DFT results

Mg₃NiO₄ in Pm3̄m; r2SCAN+U; MFP above which phonons contribute half of κ_L at room temperature from the Boltzmann transport equation with r²SCAN+U 197.4 nm; 4-phonon to total scattering rate ratio τ_4ph⁻¹/τ_tot⁻¹ for heat-carrying modes (phonon BTE, r2SCAN+U, 300 K) 5.8 %; gain in phonon thermal conductivity at room temperature with a single isotope per element (r2SCAN with a Hubbard U) 5.5 %
F₆FeNi₂ in Pbcn; r2SCAN+U; MFP above which phonons contribute half of κ_L at room temperature from the Boltzmann transport equation with r²SCAN+U 19.9 nm; 4-phonon to total scattering rate ratio τ_4ph⁻¹/τ_tot⁻¹ for heat-carrying modes (phonon BTE, r2SCAN+U, 300 K) 8.0 %